Q: What does TASK give for a gallium vacancy near the interface of SiO2 with the two polar faces of GaN (GaN side of interface 1, the Ga-face (0001) of GaN facing SiO2, 0.6 Å in, 3 N and 1 O neighbours) (remark: one site in one model; a nearby site is lower; a lower state of another sort isn't counted; includes a wider rearrangement of the stack; the same calculation in HSE06 missed its lab check)?
A: The transition level above valence band of GaN (-2/-3) is 2.34 eV.

Q: What does TASK give for interstitial H near the Si3N4/GaN(1-100) interface (host a-Si3N4, depth from interface 2: 4.6 Å, bonded neighbors: 1 N at q = +1, 1 Si at q = -1) (remark: one site in one model; a metastable level in HSE06; the same calculation in HSE06 missed its lab check)?
A: The transition level above valence band of GaN (0/-1) is 1.06 eV.

Q: What does HSE give for Ga vacancy near the interface of coherently strained Al0.25Ga0.75N on GaN(0001) (4.2 Å into Al0.25Ga0.75N off interface 1, where GaN presents its Ga face (0001) to Al0.25Ga0.75N, 4×N coordination) (remark: one site in one model; a metastable level; the defect moves or rebonds away from this site; not converged with the cell's size; this method missed its lab check)?
A: The transition level above valence band of GaN (+3/+2) is 1.06 eV, the transition level below conduction band of GaN (+3/+2) is 2.15 eV, the transition level above valence band of Al0.25Ga0.75N (+3/+2) is 1.23 eV and the transition level below conduction band of Al0.25Ga0.75N (+3/+2) is 2.48 eV.